{"compound": "gaseous WCl5(NHMe)", "system": "name: pentachloro(methylamido)tungsten", "method": "binary-encounter-Bethe (BEB) theory on G0W0 levels//ωB97X-D3(BJ)", "remark": "not checked against measurements", "peak total electron-impact ionization cross section [Å²]": 28.0, "electron energy at the peak of the ionization cross section [eV]": 69}
{"compound": "gaseous CrOBr", "system": "name: bromooxochromium", "method": "binary-encounter-Bethe (BEB) theory on G0W0 levels//ωB97X-D3(BJ)", "remark": "not checked against measurements", "peak total electron-impact ionization cross section [Å²]": 9.18, "electron energy at the peak of the ionization cross section [eV]": 78}
{"compound": "gaseous Cr(CO)4(OH2)", "system": "name: aquatetracarbonylchromium", "method": "binary-encounter-Bethe (BEB) theory on G0W0 levels//ωB97X-D3(BJ)", "remark": "not checked against measurements", "peak total electron-impact ionization cross section [Å²]": 19.9, "electron energy at the peak of the ionization cross section [eV]": 92}
{"compound": "gaseous AlH2(AsH3)", "system": "name: (arsine)dihydridoaluminium", "method": "binary-encounter-Bethe (BEB) theory on Hartree-Fock orbitals with an ωB97M-V threshold", "remark": "this method missed its lab check", "peak total electron-impact ionization cross section [Å²]": 9.89}
{"compound": "gaseous BCpMe2", "system": "name: (cyclopentadienyl)dimethylborane", "method": "binary-encounter-Bethe (BEB) theory on Hartree-Fock orbitals with an ωB97M-V threshold", "remark": "this method missed its lab check", "peak total electron-impact ionization cross section [Å²]": 18.6}
{"compound": "gaseous Y(tBu)Cl2", "system": "name: (tert-butyl)dichloroyttrium", "method": "binary-encounter-Bethe (BEB) theory on G0W0 levels//ωB97X-D3(BJ)", "remark": "not checked against measurements", "peak total electron-impact ionization cross section [Å²]": 23.6, "electron energy at the peak of the ionization cross section [eV]": 69}
{"compound": "gaseous TiF(NMe2)", "system": "name: (dimethylamido)fluorotitanium", "method": "binary-encounter-Bethe (BEB) theory on G0W0 levels//ωB97X-D3(BJ)", "remark": "not checked against measurements", "peak total electron-impact ionization cross section [Å²]": 14.0, "electron energy at the peak of the ionization cross section [eV]": 80}
{"compound": "gaseous SiMe(NMe2)3", "system": "name: tris(dimethylamino)(methyl)silane", "method": "binary-encounter-Bethe (BEB) theory on G0W0 levels//ωB97X-D3(BJ)", "remark": "this method missed its lab check", "peak total electron-impact ionization cross section [Å²]": 32.7}
{"compound": "gaseous Ir(C5Me5)(CO)", "system": "name: carbonyl(pentamethylcyclopentadienyl)iridium", "method": "binary-encounter-Bethe (BEB) theory on G0W0 levels//ωB97X-D3(BJ)", "remark": "not checked against measurements; a ground state's spin is unsure", "peak total electron-impact ionization cross section [Å²]": 37.6, "electron energy at the peak of the ionization cross section [eV]": 72}
{"compound": "gaseous TiCp(OH)2", "system": "name: (cyclopentadienyl)dihydroxotitanium", "method": "binary-encounter-Bethe (BEB) theory on G0W0 levels//ωB97X-D3(BJ)", "remark": "not checked against measurements", "peak total electron-impact ionization cross section [Å²]": 20.0, "electron energy at the peak of the ionization cross section [eV]": 78}
{"compound": "gaseous BMe(NEt2)", "system": "name: (diethylamido)(methyl)boron", "method": "binary-encounter-Bethe (BEB) theory on G0W0 levels//ωB97X-D3(BJ)", "remark": "this method missed its lab check", "peak total electron-impact ionization cross section [Å²]": 19.5}
{"compound": "gaseous TaCl3(OiPr)2", "system": "name: trichlorodiisopropoxotantalum", "method": "binary-encounter-Bethe (BEB) theory on Hartree-Fock orbitals with an ωB97M-V threshold", "remark": "not checked against measurements", "peak total electron-impact ionization cross section [Å²]": 30.2, "electron energy at the peak of the ionization cross section [eV]": 78}
{"compound": "gaseous GeH3(iBu)", "system": "name: isobutylgermane", "method": "binary-encounter-Bethe (BEB) theory on Hartree-Fock orbitals with an ωB97M-V threshold", "remark": "this method missed its lab check", "peak total electron-impact ionization cross section [Å²]": 15.1}
{"compound": "gaseous SiMe2Cl", "system": "name: chlorodimethylsilicon", "method": "binary-encounter-Bethe (BEB) theory on Hartree-Fock orbitals with an ωB97M-V threshold", "remark": "this method missed its lab check", "peak total electron-impact ionization cross section [Å²]": 12.2}
{"compound": "gaseous GeCl2(C2H4)", "system": "name: dichloro(ethylene)germanium", "method": "binary-encounter-Bethe (BEB) theory on G0W0 levels//ωB97X-D3(BJ)", "remark": "this method missed its lab check", "peak total electron-impact ionization cross section [Å²]": 16.4}
{"compound": "gaseous SiEtF3", "system": "name: ethyltrifluorosilane", "method": "binary-encounter-Bethe (BEB) theory on Hartree-Fock orbitals with an ωB97M-V threshold", "remark": "this method missed its lab check", "peak total electron-impact ionization cross section [Å²]": 9.79}
{"compound": "gaseous BCl3(SMe2)", "system": "name: trichloro(dimethyl sulfide)boron", "method": "binary-encounter-Bethe (BEB) theory on Hartree-Fock orbitals with an ωB97M-V threshold", "remark": "this method missed its lab check", "peak total electron-impact ionization cross section [Å²]": 20.0}
{"compound": "gaseous Zr(NHMe)(NMe2)3", "system": "name: tris(dimethylamido)(methylamido)zirconium", "method": "binary-encounter-Bethe (BEB) theory on G0W0 levels//ωB97X-D3(BJ)", "remark": "not checked against measurements", "peak total electron-impact ionization cross section [Å²]": 38.3, "electron energy at the peak of the ionization cross section [eV]": 72}
{"compound": "gaseous GaH3(PH3)", "system": "name: trihydrido(phosphine)gallium", "method": "binary-encounter-Bethe (BEB) theory on Hartree-Fock orbitals with an ωB97M-V threshold", "remark": "this method missed its lab check", "peak total electron-impact ionization cross section [Å²]": 9.11}
{"compound": "gaseous SnEt2Cl2", "system": "name: dichlorodiethyltin", "method": "binary-encounter-Bethe (BEB) theory on G0W0 levels//ωB97X-D3(BJ)", "remark": "this method missed its lab check", "peak total electron-impact ionization cross section [Å²]": 22.9}
{"compound": "gaseous c-C4H2F6", "system": "name: 1,1,2,2,3,3-hexafluorocyclobutane", "method": "binary-encounter-Bethe (BEB) theory on G0W0 levels//ωB97X-D3(BJ)", "remark": "this method missed its lab check", "peak total electron-impact ionization cross section [Å²]": 13.6}
{"compound": "gaseous ZrEtCl2", "system": "name: dichloro(ethyl)zirconium", "method": "binary-encounter-Bethe (BEB) theory on G0W0 levels//ωB97X-D3(BJ)", "remark": "not checked against measurements", "peak total electron-impact ionization cross section [Å²]": 18.2, "electron energy at the peak of the ionization cross section [eV]": 68}
{"compound": "gaseous RhI(CO)2", "system": "name: dicarbonyliodorhodium", "method": "binary-encounter-Bethe (BEB) theory on G0W0 levels//ωB97X-D3(BJ)", "remark": "not checked against measurements", "peak total electron-impact ionization cross section [Å²]": 17.2, "electron energy at the peak of the ionization cross section [eV]": 74}
{"compound": "gaseous Zr(NEt2)2", "system": "name: bis(diethylamido)zirconium", "method": "binary-encounter-Bethe (BEB) theory on G0W0 levels//ωB97X-D3(BJ)", "remark": "not checked against measurements; a ground state's spin is unsure; spin-contaminated", "peak total electron-impact ionization cross section [Å²]": 36.3, "electron energy at the peak of the ionization cross section [eV]": 68}
{"compound": "gaseous CClBr3", "system": "name: tribromochloromethane", "method": "binary-encounter-Bethe (BEB) theory on Hartree-Fock orbitals with an ωB97M-V threshold", "remark": "this method missed its lab check", "peak total electron-impact ionization cross section [Å²]": 15.9}
{"compound": "gaseous AlH(NEtMe2)", "system": "name: (ethyldimethylamine)hydridoaluminium", "method": "binary-encounter-Bethe (BEB) theory on Hartree-Fock orbitals with an ωB97M-V threshold", "remark": "this method missed its lab check", "peak total electron-impact ionization cross section [Å²]": 17.2}
{"compound": "gaseous YH(tBu)2", "system": "name: bis(tert-butyl)hydridoyttrium", "method": "binary-encounter-Bethe (BEB) theory on G0W0 levels//ωB97X-D3(BJ)", "remark": "not checked against measurements", "peak total electron-impact ionization cross section [Å²]": 30.6, "electron energy at the peak of the ionization cross section [eV]": 68}
{"compound": "gaseous PCl3", "system": "name: phosphorus trichloride", "method": "binary-encounter-Bethe (BEB) theory on G0W0 levels//ωB97X-D3(BJ)", "remark": "this method missed its lab check", "peak total electron-impact ionization cross section [Å²]": 13.4}
{"compound": "gaseous Zn(OSiMe3)", "system": "name: (trimethylsiloxo)zinc", "method": "binary-encounter-Bethe (BEB) theory on G0W0 levels//ωB97X-D3(BJ)", "remark": "this method missed its lab check", "peak total electron-impact ionization cross section [Å²]": 17.9}
{"compound": "gaseous LaHEt2", "system": "name: diethylhydridolanthanum", "method": "binary-encounter-Bethe (BEB) theory on G0W0 levels//ωB97X-D3(BJ)", "remark": "not checked against measurements", "peak total electron-impact ionization cross section [Å²]": 20.3, "electron energy at the peak of the ionization cross section [eV]": 64}
{"compound": "gaseous WMe5", "system": "name: pentamethyltungsten", "method": "binary-encounter-Bethe (BEB) theory on G0W0 levels//ωB97X-D3(BJ)", "remark": "not checked against measurements", "peak total electron-impact ionization cross section [Å²]": 24.1, "electron energy at the peak of the ionization cross section [eV]": 68}
{"compound": "gaseous SiCl2(OSiH3)", "system": "name: dichloro(siloxo)silicon", "method": "binary-encounter-Bethe (BEB) theory on Hartree-Fock orbitals with an ωB97M-V threshold", "remark": "this method missed its lab check", "peak total electron-impact ionization cross section [Å²]": 13.7}